When Hf2TaNbSiGe [C2/c] is calculated with DFT-HSE06, the density of states within about 0.4 eV of the Fermi level is 0.359 states/eV per atom and the energy of mixing from Hf2TaNbGe2 and Hf2TaNbSi2 in the Immm structure is 0.49 meV/atom.
When Sc6OsRu3Au2 intermetallic [I4mm] is calculated with DFT-PBEsol, the longitudinal speed of sound in a polycrystal is 4.962 km/s, the transverse speed of sound in a polycrystal is 2.621 km/s and the elastic Debye temperature is 340.7 K.
We ran r²SCANh on Cd3Mg2STe4 [R3m] and found that its volume is 32.3 Å³/atom.
When gallium aluminum phosphide (GaAl2P3) [P3m1] (at 1.5 GPa) is calculated with DFT-PBEsol, the volume is 20.0 Å³/atom.